With r²SCAN+DMFT at 600 K with a fixed double counting, paramagnetic, we obtain for ZrFe2Co2Si2 in Pnnm, no. 58 (double counting: fixed, bands: r2scan, kelvin: 600) a DMFT spectral gap in the paramagnetic state of 0.0 eV, a largest long-time local moment (z component, paramagnetic DMFT) of 1.16 Bohr magnetons and a largest instantaneous local magnetic moment along one axis from DMFT of 2.04 Bohr magnetons.
With r²SCAN+rVV10, we obtain for Cr2IrSe5 in P2/c, no. 13 a heat of formation of -0.58 eV/atom.
With r²SCAN+rVV10, by a search for non-collinear orders, we obtain for La4Tc3O10(OH)4 in C2, no. 5 a M_tot (noncollinear) of 0.00 μB per formula unit.
Calculations on cobalt(II) oxide in P42/mnm, no. 136 with r²SCAN+U yield a spin-spiral energy gain over the lowest collinear state of 0.0 meV per magnetic atom, a magnitude of the spin-spiral wave vector q of 0 ° per nm, a canting angle from collinear alignment of the spin spiral's closest spins that rotate relative to each other of 0.00 ° and a relative reduction in the energy cost of a spin twist due to competing magnetic couplings of 10 %.
With r²SCAN+U, we obtain for Cs4Cu5In2HfF24 in P-1, no. 2 a D_calc of 4.77 g cm⁻³.
Calculations on Ca2MgMn2O2N2(1 0 7) surface in I4/mmm, no. 139 with r2SCAN (remark: perhaps lowered by a distortion) yield a surface energy of 0.95 J m⁻².
With r2SCAN, we obtain for La4Co5Ir in C2/m, no. 12 an average volume per atom of 20.1 Å³/atom.
With r2SCAN, we obtain for Mn2Cu in Fddd, no. 70 a net magnetic moment μ of 0.00 μ_B/atom.
Calculations on BaMg2In2N4 in P42/n, no. 86 with r2SCAN yield a D_calc of 5.65 g cm⁻³, an energy relative to competing phases of 27 meV atom⁻¹ and a cohesive energy (E_coh) of 3.85 eV/atom.
Calculations on HfTiMnNiSi2 in P31m with r²SCAN+rVV10 yield a bulk modulus of 132 GPa.
Calculations on Na2Pb in P63/mmc, no. 194 with the learned potential PET-MAD, at its own relaxed structure and not DFT's yield a V_0 (MLIP-relaxed structure) of 29.22 Å³/atom, a ML-potential energy of formation for structures optimised with the same potential of -0.226 eV/atom and a ΔE_MLIP vs. competing phases (all phases MLIP-relaxed) of 36 meV atom⁻¹.
Calculations on YCo2Cu3 in Pmma, no. 51 with r2SCAN yield an average volume per atom of 14.3 Å³/atom.